Ge4Pd3 (R-3m, rhombohedral) by r2SCAN with the coupling to phonons -> electronic heat capacity coefficient calculated with r2SCAN, after any correction for spin-orbit interaction 13.35 mJ/(mol K²)